DFT results

1. amorphous InGaZnO4 of low density (5.53 g/cm³), Ga atom (bonded to 4 O at 1.82 to 1.85 Å), defect-free, quenched sample 8: HSE06 on r2SCAN geometries (remark: such values missed their lab check; a learned potential made the glass) quadrupole coupling C_Q of ⁷¹Ga -7.7 MHz